According to GGA-PBEsol, Nb₂ScSi in #123 has a volume of 16.9 Å³/atom.
At the GGA-PBEsol level, GaInAsP in #9 shows an energy of mixing from InGaP2 and InGaAs2 in the I-42d structure of 2.947 meV/atom.
According to GGA-PBEsol, Cs2Na2OIBr in I4mm has an electron effective mass of 0.31 m_e.
At the WC level, GaPtBa₂ in #160 (remark: doubtful) shows a mean Fermi velocity of 2.571 10⁵ m/s.
At the HSE06+BSE level, ScCsS₂O₈ in #164 (in the RbScS₂O₈ lattice) shows a binding energy of the lowest direct exciton of 1.370 eV, an energy of the lowest bright exciton of 5.266 eV and a refractive index at 589 nm with excitons of 1.699. Experiment gives unstrained ScCsS2O8 (trigonal, anhydrous alum type, P321) a refractive index of 1.563 (single crystal, at 589 nm, along c).
According to HISS, Ba₃SSe₂ in #71 has a computed band gap of 3.18 eV.
According to DFT-LDA, SrBa₃Ge₂Se₈ in #6 (remark: doubtful: it includes the strain energy of another functional's geometry) has a formation energy of -1.34 eV/atom.
According to SCAN, AgCu3Pt2 in P3m1 has a volume of 13.5 Å³/atom.
At the r2SCAN+SOC level, GaTaHfC in #164 (+1% biaxial strain in (11-20), no Poisson relaxation) shows a density of states within about 0.2 eV of the Fermi level of 0.288 states/eV per atom, an energy relative to the unstrained cell of 3.843 meV/atom and a mean in-plane stress, positive in tension of 4.037 GPa.
According to r²SCAN, AuGeAs₂ in #12 has a formation energy of 0.06 eV/atom.
At the SevenNet-l3i5 (machine-learned potential) level, CrSc₂N₃ in #139 (in the Sc₂TiN₃ lattice) (remark: without LO-TO splitting) shows a highest zone-center phonon of 586 cm-1.
At the SCAN level, CoZn₂MnSe₄ in #111 (+0.75% strain applied along the [001] axis) shows a largest spin moment on one atom of 4.270 μB.